cubic copper (Cu) (Fm-3m), substitutional-interstitial Mn-C pair (Mn on the Cu site), 108-site cell, d$_{pair}$ = 4.05 Å, 1 host neighbor in common, CN(C–Cu) = 6 | RPBE on rescaled r²SCAN geometries (remark: not checked against measurements) | E$_{b}$ (positive if bound) 0.013 eV